IrO2 [P42/mnm], interstitial Ti by r2SCAN (remark: not checked against measurements) → heat of solution of Ti from bulk titanium -2.17 eV